2H-WSe₂ (space group P63/mmc) doped with 2.0×10²¹ cm⁻³ nitrogen occupying 6.25% of the selenium sites, layered bulk, periodic dopants (q = 0), undoped r2SCAN+rVV10 cell, w/o SOC | LAK on r²SCAN+rVV10 geometries (remark: not checked against measurements; its carriers are neither clearly free nor bound; the valence band edge is ill-defined) | shift of the lowest VBM sublevel (doped − undoped): -0.438 eV | spectral weight of the lowest sublevel of the split valence band edge: 50 % | doping shift ΔEv of the second-lowest-energy component of the split VB edge: 1.052 eV | spectral weight in the next-to-lowest level arising from valence band edge splitting: 40 %
1.85 at.% Al-substituted Si (Fd-3m, impurity density 9.2×10²⁰ cm⁻³), neutral dopants in a periodic supercell, undoped r2SCAN lattice parameters, without SOC | TASK on r²SCAN geometries (remark: not checked against measurements) | shift of the lowest VBM sublevel (doped − undoped): -0.678 eV | spectral weight of the lowest sublevel of the split valence band edge: 9 % | doping shift ΔEv of the second-lowest-energy component of the split VB edge: 0.176 eV | spectral weight in the next-to-lowest level arising from valence band edge splitting: 90 %
InGaZnO4 (R3m) with B on 25% of the Ga sites (3.1×10²¹ cm⁻³), crystal with Ga and Zn in separate layers, periodic array of neutral dopants, at the undoped r2SCAN lattice, site symmetry 3m, no spin-orbit coupling | HSE06 on r²SCAN geometries (remark: not checked against measurements; the valence band edge is ill-defined) | shift of the lowest VBM sublevel (doped − undoped): -0.499 eV | spectral weight of the lowest sublevel of the split valence band edge: 7 % | doping shift ΔEv of the second-lowest-energy component of the split VB edge: -0.176 eV | spectral weight in the next-to-lowest level arising from valence band edge splitting: 20 % | shift on doping of the third-lowest level into which the valence band edge splits: 0.282 eV | spectral weight of the third-lowest level into which the valence band edge splits: 41 %
N-substituted Si₃Ge (P-4m2, 6.25% of Ge atoms replaced, dopant density 7.5×10²⁰ cm⁻³), ordered alloy, periodic array of neutral dopants, at the undoped r2SCAN lattice, site symmetry m, no spin-orbit coupling | r²SCAN (remark: not checked against measurements; another form is close in energy, and other methods may prefer it) | energy shift on doping of the lowest component of the split valence band maximum in the minority-spin channel: -0.095 eV | minority-spin spectral weight carried by the lowest level arising from the splitting of the valence band maximum (VBM): 44 % | ΔE on doping, 2nd-lowest split VBM level (minority spin): -0.025 eV | spectral weight of the next-to-lowest minority-spin level formed by the splitting of the top of the valence band: 34 %
In2O3 (Ia-3) with H on 4.17% of the O sites (1.9×10²¹ cm⁻³), periodic array of neutral dopants, at the undoped r2SCAN lattice, no spin-orbit coupling | TASK on r²SCAN geometries (remark: not checked against measurements) | shift of the lowest VBM sublevel (doped − undoped): -0.101 eV | spectral weight of the lowest sublevel of the split valence band edge: 33 % | doping shift ΔEv of the second-lowest-energy component of the split VB edge: -0.009 eV | spectral weight in the next-to-lowest level arising from valence band edge splitting: 58 %
N-substituted 4H-SiC (P63mc, 6.25% of Si atoms replaced, dopant density 3.0×10²¹ cm⁻³), uncharged dopants in a regular array, each on a quasi-cubic site next to 4 carbon atoms, r2SCAN lattice as before doping, mirror-only site symmetry, SOC ignored | LAK on r²SCAN geometries (remark: not checked against measurements; another form is close in energy, and other methods may prefer it; the valence band edge is ill-defined) | energy shift on doping of the lowest component of the split valence band maximum in the minority-spin channel: -0.328 eV | minority-spin spectral weight carried by the lowest level arising from the splitting of the valence band maximum (VBM): 15 % | ΔE on doping, 2nd-lowest split VBM level (minority spin): -0.147 eV | spectral weight of the next-to-lowest minority-spin level formed by the splitting of the top of the valence band: 8 % | shift on doping of the third-lowest level into which the valence band edge splits (minority spin): 0.006 eV | spectral weight of the third-lowest level into which the valence band edge splits (minority spin): 46 %
4H-SiC (space group P6₃mc) with 1.56% of the C atoms replaced by Al (7.6×10²⁰ cm⁻³), uncharged dopants in a regular array, each on a hexagonal site next to 4 silicon atoms, r2SCAN lattice as before doping, 3m symmetry at the dopant, SOC ignored | HSE06 on r²SCAN geometries (remark: not checked against measurements; another form is close in energy, and other methods may prefer it) | change in energy with doping of the lowest level split from the top of the valence band, for majority spin: -0.132 eV | spectral weight of the lowest level of the split valence band edge (majority spin): 81 % | doping-induced shift of the second-lowest level of the split valence band edge (majority spin): 1.099 eV | spectral weight of the second-lowest majority-spin level derived from the valence-band edge: 14 %
Si-doped InP (F-43m, 7.3×10²⁰ cm⁻³, 3.7% of P sites substituted), periodic dopant array, charge state q = 0, cell fixed to the undoped r2SCAN+rVV10 lattice, no SOC | HSE06 on r²SCAN geometries (remark: not checked against measurements) | shift of the lowest VBM sublevel (doped − undoped): -0.384 eV | spectral weight of the lowest sublevel of the split valence band edge: 20 % | doping shift ΔEv of the second-lowest-energy component of the split VB edge: 0.239 eV | spectral weight in the next-to-lowest level arising from valence band edge splitting: 79 %
Al-substituted 4H-SiC (P63mc, 6.25% of C atoms replaced, dopant density 3.0×10²¹ cm⁻³), uncharged dopants in a regular array, each on a hexagonal site next to 4 silicon atoms, r2SCAN lattice as before doping, 3m symmetry at the dopant, SOC ignored | r²SCAN (remark: not checked against measurements; another form is close in energy, and other methods may prefer it) | change in energy with doping of the lowest level split from the top of the valence band, for majority spin: -0.276 eV | spectral weight of the lowest level of the split valence band edge (majority spin): 70 % | doping-induced shift of the second-lowest level of the split valence band edge (majority spin): 2.439 eV | spectral weight of the second-lowest majority-spin level derived from the valence-band edge: 11 % | shift on doping of the third-lowest level into which the valence band edge splits (majority spin): 2.994 eV | spectral weight of the third-lowest level into which the valence band edge splits (majority spin): 8 %
4H-SiC (P63mc) with Sb on 6.25% of the C sites (3.0×10²¹ cm⁻³), periodic array of neutral dopants, site beside 4 Si (hexagonal), at the undoped r2SCAN lattice, site symmetry 3m, no spin-orbit coupling | HSE06 on r²SCAN geometries (remark: not checked against measurements; another form is close in energy, and other methods may prefer it; the valence band edge is ill-defined) | change in energy with doping of the lowest level split from the top of the valence band, for majority spin: -0.415 eV | spectral weight of the lowest level of the split valence band edge (majority spin): 66 % | doping-induced shift of the second-lowest level of the split valence band edge (majority spin): 1.916 eV | spectral weight of the second-lowest majority-spin level derived from the valence-band edge: 24 %
Ge-substituted 3C-SiC (F-43m) at a doping level of 1.5×10²¹ atoms/cm³ (3.12% of C lattice positions), neutral dopants in a periodic supercell, undoped r2SCAN lattice parameters, without SOC | LAK on r²SCAN geometries (remark: not checked against measurements; the valence band edge is ill-defined) | shift of the lowest VBM sublevel (doped − undoped): -0.410 eV | spectral weight of the lowest sublevel of the split valence band edge: 49 % | doping shift ΔEv of the second-lowest-energy component of the split VB edge: 0.532 eV | spectral weight in the next-to-lowest level arising from valence band edge splitting: 48 %
Bi-substituted 4H-SiC (P63mc, 2.08% of C atoms replaced, dopant density 1.0×10²¹ cm⁻³), uncharged dopants in a regular array, each on a hexagonal site next to 4 silicon atoms, r2SCAN lattice as before doping, 3m symmetry at the dopant, SOC ignored | TASK on r²SCAN geometries (remark: not checked against measurements; another form is close in energy, and other methods may prefer it; its carriers are neither clearly free nor bound; the valence band edge is ill-defined) | shift of the lowest VBM sublevel (doped − undoped): -0.304 eV | spectral weight of the lowest sublevel of the split valence band edge: 50 % | doping shift ΔEv of the second-lowest-energy component of the split VB edge: 0.458 eV | spectral weight in the next-to-lowest level arising from valence band edge splitting: 44 %
SiGe (F-43m) with In on 3.7% of the Ge sites (8.7×10²⁰ cm⁻³), ordered alloy, periodic array of neutral dopants, at the undoped r2SCAN lattice, no spin-orbit coupling | TASK on r²SCAN geometries (remark: not checked against measurements) | shift of the lowest VBM sublevel (doped − undoped): -0.679 eV | spectral weight of the lowest sublevel of the split valence band edge: 15 % | doping shift ΔEv of the second-lowest-energy component of the split VB edge: 0.246 eV | spectral weight in the next-to-lowest level arising from valence band edge splitting: 84 %
3C-SiC (F-43m) with Ga on 6.25% of the C sites (3.0×10²¹ cm⁻³), periodic array of neutral dopants, at the undoped r2SCAN lattice, no spin-orbit coupling | HSE06 on r²SCAN geometries (remark: not checked against measurements; its carriers are neither clearly free nor bound; the valence band edge is ill-defined) | shift of the lowest VBM sublevel (doped − undoped): -0.554 eV | spectral weight of the lowest sublevel of the split valence band edge: 60 % | doping shift ΔEv of the second-lowest-energy component of the split VB edge: 1.552 eV | spectral weight in the next-to-lowest level arising from valence band edge splitting: 34 %
SnO2 (P42/mnm) with Si on 3.12% of the Sn sites (8.6×10²⁰ cm⁻³), periodic array of neutral dopants, at the undoped r2SCAN lattice, no spin-orbit coupling | TASK on r²SCAN geometries (remark: not checked against measurements) | shift of the lowest VBM sublevel (doped − undoped): -0.185 eV | spectral weight of the lowest sublevel of the split valence band edge: 18 % | doping shift ΔEv of the second-lowest-energy component of the split VB edge: 0.135 eV | spectral weight in the next-to-lowest level arising from valence band edge splitting: 80 %
2H-MoSe₂ (space group P63/mmc) doped with 2.0×10²¹ cm⁻³ nitrogen occupying 6.25% of the selenium sites, layered bulk, periodic dopants (q = 0), undoped r2SCAN+rVV10 cell, w/o SOC | LAK on r²SCAN+rVV10 geometries (remark: not checked against measurements; its carriers are neither clearly free nor bound; the valence band edge is ill-defined) | shift of the lowest VBM sublevel (doped − undoped): -0.365 eV | spectral weight of the lowest sublevel of the split valence band edge: 56 % | doping shift ΔEv of the second-lowest-energy component of the split VB edge: 1.065 eV | spectral weight in the next-to-lowest level arising from valence band edge splitting: 32 %